With RPBE-D3//r²SCAN+rVV10, we obtain for pyridine adsorbed on hydroxylated wurtzite ZnO(0001), with 5.6 bridging OH per nm² (coverage 0.92 per nm², intact) (remark: not checked against measurements; the slab has an unscreened polarization field; a bond of the surface opens) an E$_{slab}$+ads − E$_{slab}$ − E$_{ads}$,free of -0.98 eV. With rev-vdW-DF2//r²SCAN+rVV10, we obtain for HCHO adsorbed on amorphous SiO2 with 4.1 OH per nm² (coverage 0.69 per nm², intact) (remark: the same calculation in r2SCAN+rVV10 missed its lab check; one small patch, and a learned potential made the glass; the surface is metastable, as it has a lower form; at best metastable, as a reacted form is lower in r2SCAN+rVV10) an E$_{slab}$+ads − E$_{slab}$ − E$_{ads}$,free of -0.69 eV. With rev-vdW-DF2, we obtain for tricarbonyl(1,3-cyclohexadiene)ruthenium adsorbed on bare θ-TaN(0001), ending in Ta (not dissociated, surface concentration 1.12E14 cm-2) (remark: the same calculation in r2SCAN+rVV10 missed its lab check; the surface is metastable, as it has a lower form) an E$_{slab}$+ads − E$_{slab}$ − E$_{ads}$,free of -7.21 eV. With rev-vdW-DF2//r²SCAN+rVV10, we obtain for NH$_3$ on Si(100)-(2×1) with each dimer atom capped by a single Cl (not dissociated, surface concentration 0.85E14 cm-2) (remark: not checked against measurements) an E$_{slab}$+ads − E$_{slab}$ − E$_{ads}$,free of -0.21 eV. With optB88-vdW//rev-vdW-DF2, we obtain for atomic Cl on N-precovered Mo(110) (8.0 N/nm²) (simulation cell of 1.12 nm² in the surface plane) (remark: the same calculation in rev-vdW-DF2 missed its lab check on clean surfaces) a chemisorption or physisorption energy (negative if bound) of -3.30 eV and a weakening of adsorption relative to the clean surface (positive if weaker) of 1.07 eV. Calculations on SiMe3Cl adsorbed on β-Si3N4(0001) with 6.0 OH and 6.0 NH per nm² (not dissociated, surface concentration 0.67E14 cm-2) with CCSD(T)-corrected RPA+rSE//r²SCAN+rVV10 (remark: not checked against measurements; the surface is metastable, as it has a lower form) yield an E$_{slab}$+ads − E$_{slab}$ − E$_{ads}$,free of -0.38 eV. With RPA@PBEsol//r²SCAN+rVV10, we obtain for NH$_3$ on an unpassivated rutile TiO$_2$(110) surface (not dissociated, surface concentration 0.87E14 cm-2) (remark: depends on the slab's thickness) an E$_{slab}$+ads − E$_{slab}$ − E$_{ads}$,free of -1.30 eV. With HSE06-D3//r²SCAN+rVV10, we obtain for SiH2I2 adsorbed on Ge(100)-(2×1), with one H on each dimer atom (coverage 0.78 per nm², intact) (remark: not checked against measurements) an E$_{slab}$+ads − E$_{slab}$ − E$_{ads}$,free of -0.69 eV.